Simulation summary

We ran r²SCAN on Ba3SrZr2Pb2O12 [I4mm, #107] (remark: doubtful) and found that its orientationally averaged effective hole mass (harmonic average) is 0.722 mₑ.